Calculated properties

When gadolinium substituting for yttrium (Gd_Y) (14-fold site) in Y₃CTe in Cmcm, orthorhombic (1-in-18 replacement) is calculated with PBEsol+SOC (remark: doubtful), the total spin moment per cell is 8.049 μ_B.
When a neutral Mn interstitial in MnSb2O6 in P-31m (27-atom cell) is calculated with AM05, the total spin moment per cell is 20 μ_B and the largest on-site spin moment is 3.906 μ_B.
When calcium substituting for magnesium (Ca_Mg) in Rb₂MgMnF₆ in P4/mmm, tetragonal (1-in-4 replacement) is calculated with GGA-PBEsol (remark: not the ground state), the total spin moment per cell is 20 μ_B and the largest on-site spin moment is 4.308 μ_B.
When a neutral sodium vacancy (V_Na) (site 3 of 4) in Na₄CoO₄ in P-1, triclinic (supercell of 36 atoms) is calculated with r²SCAN (remark: not the ground state), the total spin moment per cell is 19 μ_B and the largest on-site spin moment is 3.071 μ_B.
When a neutral Ga vacancy (site 1 of 2) in InGa2AlP4 in P3m1 (32-atom cell) is calculated with DFT-LDA, the total spin moment per cell is 0.900 μ_B and the largest on-site spin moment is 0.140 μ_B.
We ran HISS on a neutral K vacancy in KCdFCl2 in P21/m (30-atom cell) and found that its total spin moment per cell is 1 μ_B.
We ran TM on titanium substituting for uranium (Ti_U) in LiCaUF₈ in I-4, tetragonal (1-in-4 replacement) and found that its total spin moment per cell is 2 μ_B and its largest on-site spin moment is 0.788 μ_B.
We ran r²SCAN on a neutral silicon vacancy (V_Si) (site 1 of 2) in BaSr₂Mn₂Si₄O₁₄ in C2, monoclinic (supercell of 46 atoms) and found that its total spin moment per cell is 12 μ_B and its largest on-site spin moment is 2.721 μ_B.
When Ru substituting for Mg in chalcopyrite MgSiP2 in I-42d (1 in 10) is calculated with SOGGA, the total spin moment per cell is 1.999 μ_B and the largest on-site spin moment is 0.833 μ_B.
We ran r²SCAN on a neutral cadmium vacancy (V_Cd) in Mg₂CdZn₅O₈ in P3m1, trigonal (supercell of 64 atoms) (remark: doubtful: the moment doesn't fit the electron count, so bands are partly filled on this k-mesh) and found that its total spin moment per cell is 1.74 μ_B and its largest on-site spin moment is 0.772 μ_B.
We ran LDA+U on Au substituting for Zn (4-fold site) in Zn2VO4 in Imma (1 in 8) and found that its total spin moment per cell is 3 μ_B and its largest on-site spin moment is 0.866 μ_B.
When a neutral In vacancy (site 4 of 6) in In6P5Sb in P3m1 (36-atom cell) is calculated with GGA-PBEsol (remark: doubtful: the moment doesn't fit the electron count, so bands are partly filled on this k-mesh), the total spin moment per cell is 1.667 μ_B and the largest on-site spin moment is 0.172 μ_B.
When silicon substituting for oxygen (Si_O) (site 2 of 5) in β-MgMoO₄ in C2/m, monoclinic (1-in-32 replacement) is calculated with r²SCAN+rVV10, the total spin moment per cell is 2 μ_B.
We ran DFT-LDA on a neutral Cl vacancy in VCl3 in P-31m (24-atom cell) and found that its total spin moment per cell is 13 μ_B and its largest on-site spin moment is 2.123 μ_B.
When a neutral hydrogen vacancy (V_H) (site 1 of 2) in ZnP₂O₄H₄ in Pmma, orthorhombic (supercell of 44 atoms) is calculated with optB88-vdW, the total spin moment per cell is 1 μ_B and the largest on-site spin moment is 0.518 μ_B.
When vanadium substituting for scandium in wolframite-type ScTaO₄ (1-in-4 replacement) is calculated with GGA-PBEsol, the total spin moment per cell is 2 μ_B and the largest on-site spin moment is 1.548 μ_B.
When strontium substituting for calcium (Sr_Ca) (site 1 of 2) in Ca₂RuAgO₆ in R3, rhombohedral (1-in-14 replacement) is calculated with DFT-LDA, the total spin moment per cell is 6.999 μ_B and the largest on-site spin moment is 0.876 μ_B.
When a neutral hydrogen vacancy (Vac_H) (site 1 of 2) in RbH₄VO₂F₄ in C2/c, monoclinic (supercell of 24 atoms) is calculated with r²SCAN, the total spin moment per cell is 3 μ_B and the largest on-site spin moment is 1.581 μ_B.
When a neutral V vacancy in MgV2Cl6 in C2/m (27-atom cell) is calculated with LC-ωPBE (remark: not the ground state), the total spin moment per cell is 13 μ_B and the largest on-site spin moment is 2.669 μ_B.
We ran GGA-PBEsol on a neutral manganese vacancy (V_Mn) in TiMnO₄ in P2₁/c, monoclinic (supercell of 36 atoms) (remark: doubtful: the moment doesn't fit the electron count, so bands are partly filled on this k-mesh) and found that its total spin moment per cell is 0.707 μ_B and its largest on-site spin moment is 2.158 μ_B.
We ran r²SCAN on gallium substituting for zinc (Ga_Zn) (site 3 of 3) in MgCd₂Zn₃Te₆ in Pm, monoclinic (1-in-12 replacement) (remark: doubtful) and found that its total spin moment per cell is 0.500 μ_B and its largest on-site spin moment is 0.123 μ_B.
We ran r²SCAN on a neutral chromium vacancy (V_Cr) in A-site-ordered spinel CuGaCr₄S₈ (supercell of 28 atoms) (remark: not the ground state) and found that its total spin moment per cell is 18 μ_B and its largest on-site spin moment is 2.867 μ_B.
We ran HSE12 on a neutral Sc interstitial in ScFe2SnO6 in R3 (40-atom cell) and found that its total spin moment per cell is 1 μ_B.
When hafnium substituting for strontium (Hf_Sr) in SrAl₄O₇ in C2/c, monoclinic (1-in-4 replacement) is calculated with r²SCAN+D3(BJ)-ATM (remark: doubtful: the moment doesn't fit the electron count, so bands are partly filled on this k-mesh), the total spin moment per cell is 0.937 μ_B and the largest on-site spin moment is 0.406 μ_B.
We ran GGA-PBEsol on a neutral cadmium vacancy (V_Cd) (site 5 of 5) in Cd₅ZnS₆ in Pm, monoclinic (supercell of 24 atoms) (remark: doubtful: the moment doesn't fit the electron count, so bands are partly filled on this k-mesh) and found that its total spin moment per cell is 0.593 μ_B and its largest on-site spin moment is 0.117 μ_B.
When bismuth substituting for selenium (Bi_Se) in KLi₂SbSe₄ in I-42m, tetragonal (1-in-16 replacement) is calculated with r²SCAN (remark: doubtful), the total spin moment per cell is 0.333 μ_B and the largest on-site spin moment is 0.104 μ_B.
When hafnium substituting for calcium (Hf_Ca) in CaWO₄ in I4₁/a, tetragonal (10% Hf doping) is calculated with WC, the total spin moment per cell is 2 μ_B and the largest on-site spin moment is 0.268 μ_B.
When lead substituting for indium (Pb_In) in InCoF₆ in R-3, rhombohedral (1-in-4 replacement) is calculated with r²SCAN+SOC, the total spin moment per cell is 14.99 μ_B, the largest on-site spin moment is 3.159 μ_B and the highest atom-resolved orbital moment mL in absolute value is 0.188 μ_B.
We ran mBEEF on In substituting for Sn in SnGe2N4 in I-42d (1 in 4) and found that its total spin moment per cell is 1 μ_B and its largest on-site spin moment is 0.081 μ_B.
When germanium substituting for bismuth (Ge_Bi) (site 2 of 3) in AgBi₃O₄Br₂ in Amm2, orthorhombic (1-in-9 replacement) is calculated with GGA-PBEsol (remark: doubtful: it relaxed to a cell whose proportions differ from the given one's by over 8%), the total spin moment per cell is 1 μ_B and the largest on-site spin moment is 0.184 μ_B.
When cobalt substituting for magnesium (Co_Mg) in pyrite-type MgO₂ (1-in-16 replacement) is calculated with r²SCAN (remark: doubtful: two programs disagree under PBEsol), the total spin moment per cell is 3 μ_B and the largest on-site spin moment is 2.609 μ_B.
We ran r²SCAN+D3(BJ) on nitrogen substituting for oxygen (N_O) (site 2 of 5) in Y₂VO₅ in C2/c, monoclinic (1-in-20 replacement) and found that its total spin moment per cell is 3 μ_B and its largest on-site spin moment is 0.752 μ_B.